Simulation summary

According to PBEsol on r2SCAN geometries, Re_i in amorphous W2C (geometry-optimized from the largest cavities, site average) (remark: the same calculation in r2SCAN missed its lab check; a learned potential made the glass; an estimate, as the glass settled further at some sites; the glass settled further at some sites; other atoms move most in some hops; single hops understate the barrier to diffusion) has a solution energy at the transition state of the lowest-barrier hop (bulk Re reference) of 2.81 eV.

According to transition-state theory on RPBE//r2SCAN+rVV10, the reaction F* + BF2* → BF3 (ligand's removal by a reducing agent's fragment; following BF3 → BF2* + F*; the grafted B is bonded to two Co of the surface) on bare Co(0001) (0.84 nm² cell) (remark: not checked against measurements) has a log k (base 10, s⁻¹), 100 °C of 7.4, a log k (base 10, s⁻¹), 200 °C of 8.5, a log k (base 10, s⁻¹), 300 °C of 9.3 and a log k (base 10, s⁻¹), 400 °C of 9.8.

At the transition-state theory on r2SCAN+rVV10 level, the reaction O-H* + O-Mg(C5H5)* → (O)2Mg* + CpH (later ligand exchange; following O-H* + MgCp2 → O-Mg(C5H5)* + CpH; the grafted Mg is bonded to one O and one OH of the surface) on α-cristobalite SiO2(101) with 4.9 single silanols per nm² (1.63 nm² cell) (remark: this method missed its lab check on barriers; a lower path may exist; may be largely strain; the products lie above the transition state) shows a log10 of the first-order rate constant for barrier crossing in 1/s at 100 °C of 10.3, a log10 of the first-order rate constant for barrier crossing in 1/s at 200 °C of 10.8, a log10 of the first-order rate constant for barrier crossing in 1/s at 300 °C of 11.1 and a log10 of the first-order rate constant for barrier crossing in 1/s at 400 °C of 11.3.

According to optB88-vdW//rev-vdW-DF2, SiH adsorbed on the Si-terminated Mo3Si(110) surface pre-covered by 8.9 C nm⁻² (1.35 nm² surface supercell) (remark: the same calculation in rev-vdW-DF2 missed its lab check on clean surfaces; the surface itself rearranges; the layer rearranges into a higher form than its reference, and a lower one may exist; may include a further rebuilding of the surface) has a formation energy w.r.t. SiH4(g) + H2(g) of 0.08 eV.

According to LDA on r2SCAN+rVV10 geometries, a wurtzite-phase AlN(0001) layer between two platinum (111) contacts held at the same potential (8 cation planes thick, fcc Pt strained to fit the film, abrupt single-domain model, with 1/3 H added for each outermost cation at its top interface, polarized away from the top interface) (remark: not checked against measurements; an electrode reconstructed) has an out-of-plane electric field E_z inside the film (negative if antiparallel to P) of 0.3 MV/cm.

According to r²SCAN, osmium (Os) [P63/mmc, No. 194] (under [10-10] uniaxial tensile stress) has a lateral strain normal to both the tensile axis and [-12-10] at 1% elongation of -0.2 %, a lateral strain normal to both the tensile axis and [-12-10] at 2.5% elongation of -0.5 %, a lateral strain normal to both the tensile axis and [-12-10] at 5% elongation of -1.1 %, a lateral strain normal to both the tensile axis and [-12-10] at 7.5% elongation of -1.7 %, a lateral strain normal to both the tensile axis and [-12-10] at 10% elongation of -2.3 % and a lateral strain normal to both the tensile axis and [-12-10] at 12.5% elongation of -3.0 %.

According to RPBE on rescaled r2SCAN geometries, P_i migration in dinickel silicide (Ni2Si) [Pnma, No. 62] (stable configuration: substitutional P on the Si sublattice plus the ejected Si atom) (remark: not checked against measurements; the lowest interstitial has a host atom off its site, which may take a high barrier to reach; in the undisturbed crystal it would dissolve less, bind to vacancies more strongly and perhaps move faster; the small cell strains the saddle, raising its energy; reaching this path from the most stable site may cost more) has an activation barrier for 3D migration neglecting zero-point vibrational energy of 0.73 eV and an energy barrier to diffusion in 3D with zero-point vibrational energy from r2SCAN of 0.71 eV.

At the RPBE//rev-vdW-DF2 level, the reaction Ir(C2H4)(Cp)* → Ir(C2H4)* + (Cp)* on Ir(111) (remark: an adsorbate's ring lies on the surface, and has nearly left its metal) shows a reaction barrier measured from the adsorbed reactant of 0.32 eV.

At the HSE06-D3//r2SCAN+rVV10 level, H2 on the 2×1 Ge(100) surface, each dimer half OH- and half H-terminated, with the OH ends all on one side of the row (associative (non-dissociative) adsorption at 0.78 nm⁻²) (remark: not checked against measurements) shows an adsorption energy (negative if bound) of -0.11 eV.

At the LAK on r2SCAN geometries level, a Ga atom (bonded to 5 O at 1.88 to 2.03 Å) in amorphous In-Ga-O with In:Ga = 1:2 (melt-quench model no. 5, without defects) (remark: such values missed their lab check; a learned potential made the glass) shows a quadrupole interaction constant C_Q of the ⁷¹Ga nucleus of -14.4 MHz.

According to LAK ΔSCF on r2SCAN geometries, a Ga atom (with a share of the trapped electrons; neighbours O at 1.88, 1.90 and 1.91 Å; nearest metal Ga at 2.38 Å; 2.33 Å from the defect) at interstitial H (charge -1; as a hydroxyl; nearest metals Ga at 2.1 Å, Ga at 2.3 Å, In at 2.4 Å, Zn at 2.7 Å and Zn at 3.2 Å) in a-InGaZnO (In:Ga:Zn = 2:3:1) (remark: not checked against measurements; a learned potential made the glass; the structure isn't a minimum in HSE06; metals trap two of the electrons, and in HSE06 such forms are almost never as stable as charge +1; without the cell's charged background, about 0.2 eV higher per unit of positive charge) has a Ga 2p core-level binding energy shift relative to the Ga average in the defect-free film of -0.88 eV.

According to r²SCAN, an O atom (bonded to 4 Zn; 3.00 Å from the defect) at an O vacancy (charge 0; the missing O was bonded to 1 Ga and 2 Zn; nearest metals Ga at 1.5 Å, Zn at 1.5 Å, Zn at 1.8 Å, Ga at 3.1 Å and Zn at 3.2 Å) in amorphous Ga-Zn-O with Ga:Zn = 1:5 (remark: such values missed their lab check; a learned potential made the glass) has a C_Q (e²qQ/h) of ¹⁷O of -2.02 MHz and an EFG tensor asymmetry of 0.18.